Computed values

DFT (PBEsol) predicts that Ni$_{2}$SbSn (P$\bar{6}$m2) (+0.75% biaxial strain in the (11-20) plane) has a volume per atom of 17 Å^3/atom.